SrLuCuCoO5 [#99] by r2SCAN linear response, mean field -> linear-response MFA antiferromagnetic transition temperature T_N 982 K
ordered BeSe0.5S0.5 [#33] by HSEsol -> calculated energy gap 4.1 eV
Co5B2P [I4/mcm] by r²SCAN -> ΔHf -0.3 eV per atom
cryolite-type sodium hexafluoroyttrate by r²SCAN -> net magnetization 0.0 Bohr magnetons per atom
MgMn3Te4 [P63/mmc] by r²SCAN -> site magnetic moment (max.) 4.41 Bohr magnetons, μ_0M_s 0.00 T, magnetic energy difference ΔE = E_other − EFM (lowest-energy other order) -121 meV per magnetic atom
Rh6Hg2B [#164] by r²SCAN -> ΔHf 0.0 eV per atom
zinc-blende CdS [F-43m] by HSEsol -> net magnetization 0.0 Bohr magnetons per atom
chalcopyrite cadmium germanium arsenide by r2SCAN+rVV10 -> bulk modulus 64 GPa; vs experiment: bulk modulus = 70 GPa
KLuP2S6 [#149] by r²SCAN -> mass density 2.84 g/cm³, E_compound − E_competing phases -13 meV/atom, crystal binding energy relative to isolated atoms 4.06 eV per atom
Ba3FeN3 [#176] by r²SCAN -> mass density 5.38 g/cm³, E_compound − E_competing phases -56 meV/atom, density of states at the Fermi energy 0.07 per eV per atom
CsVTe2 [#93] by r2SCAN+rVV10 -> site magnetic moment (max.) 2.04 Bohr magnetons, μ_0M_s 0.15 T, spin polarization ratio at the Fermi energy (absolute value) 100 %, magnetic energy difference ΔE = E_other − EFM (lowest-energy other order) 5 meV per magnetic atom
CsTaSe3 [#62] by r2SCAN+rVV10 -> net magnetization 0.0 Bohr magnetons per atom
Fe3Co2Si3 [#193] by PBE -> cell volume per atom 11 A^3/atom
SrMnAsF [P4/nmm] by r2SCAN+rVV10 -> site magnetic moment (max.) 3.90 Bohr magnetons, μ_0M_s 0.00 T, magnetic energy difference ΔE = E_other − EFM (lowest-energy other order) -491 meV per magnetic atom
Na2LiAlH6 [P21/c] by r²SCAN -> ΔHf -0.3 eV per atom
Rh2S3 [Pbcn] by HSE06 -> calculated energy gap 1.1 eV; vs experiment: band gap = 0.8 eV (orthorhombic, thermal gap)
SrZrGeO5 [C2/c] by PBEsol -> cell volume per atom 14 A^3/atom
Ca3RuAg [#204] by r²SCAN -> cell volume per atom 29 A^3/atom
Tl2TiF6 [#164] by PBE0 -> calculated energy gap 6.4 eV
NaWF7 [#8] by r²SCAN -> modulus of rigidity (G) 9 GPa, Young's modulus of elasticity 22 GPa
NaGd3As2S2 [#166] by r2SCAN+rVV10 -> cell volume per atom 24 A^3/atom
ScZrBe4 [#216] by r²SCAN -> site magnetic moment (max.) 0.30 Bohr magnetons, μ_0M_s 0.17 T, spin polarization ratio at the Fermi energy (absolute value) 54 %, magnetic energy difference ΔE = E_other − EFM (lowest-energy other order) 3 meV per magnetic atom
HfTaV3W [#186] by r²SCAN -> bulk modulus 201 GPa
LiCaCu2P2 [#164] by r²SCAN -> modulus of rigidity (G) 49.7 GPa, Young's modulus of elasticity 125 GPa